Computed values

In<sub>3</sub>As<sub>2</sub>Sb (P1, No. 1), gallium-for-indium substitution (site 4 of 6), 1/12 substitution
functional: DFT (PBEsol)
a: 4.381 Å
lattice parameter b: 7.614 Å
unit-cell edge length c: 11.58 Å
mean dopant–neighbour distance over the 4 closest atoms: 2.577 Å
volumetric strain based on volume per atom: -1.682 %

VMnSi4 (C2/m), (100) surface, 3.8 Å film
functional: DFT (PBEsol)
density of states within about 0.2 eV of the Fermi energy: 0.958 states/eV per atom
DOS spin polarization near E<sub>F</sub>: 30.57 %
maximum local spin moment: 0.834 Bohr magnetons